{"compound": "Si(100)-(2×1), with one H on each dimer atom", "system": "reaction Si-H* + SnCl4 → Si-Cl* + SnHCl3, 1.18 nm² cell", "method": "HSE06-D3(BJ)//r2SCAN+rVV10", "remark": "r2SCAN+rVV10 missed its lab check on barriers", "reaction barrier from the adsorbed state [eV]": 1.04, "ETS − E(separated reactants) [eV]": 0.47}
{"compound": "a-SiO2 with Si-CH3 species at an areal density of 4.1 nm⁻²", "system": "etch step (*O)3Si(CH3) + H2O(g) → (*O)2Si(CH3)(OH) + *OH (H2O breaking the Si-O back bond), Si center with bond distances of 1.61, 1.64 and 1.66 Å to O and 1.84 Å to C before reaction, 1.66 Å bond cleaved, 1.45 nm² simulation cell", "method": "rev-vdW-DF2//r2SCAN+rVV10", "remark": "r2SCAN+rVV10 missed its lab check on barriers; may include the release of crowding strain; one patch of a glass that a learned potential made; one site of one small amorphous model", "activation energy Ea with respect to the adsorbed reactant state [eV]": 1.49, "relative TS energy (separated reactants = 0) [eV]": 1.09, "back-reaction barrier [eV]": 2.16}
{"compound": "TiN (100), bare", "system": "reaction Ru(dmbd)(CO)3 → Ru(CO)3* + dmbd* (Ru(dmbd)(CO)3 = tricarbonyl(2,3-dimethylbutadiene)ruthenium) at a full inhibitor layer of acetylacetone (enol) (bound by Hacac → C5H7O2* + ½ H2; 3.4 per nm²), simulation cell cross-section 1.78 nm²", "method": "r2SCAN+rVV10", "remark": "not checked against measurements; from a constrained structure, not a true saddle; its electronic state is in doubt", "reaction barrier from the adsorbed state [eV]": 6.26}
{"compound": "adsorbate-free Rh(111)", "system": "etch step XeF2(g) → F (on 3 Rh) + XeF (on 1 Rh) (XeF2 breaking its Xe-F bond), 0.99 nm^2 surface supercell", "method": "r2SCAN+rVV10", "remark": "not checked against measurements; no saddle was found; r2SCAN+rVV10's magnetism here may be an artefact", "Ea from the initial state of the path [eV]": 0.00}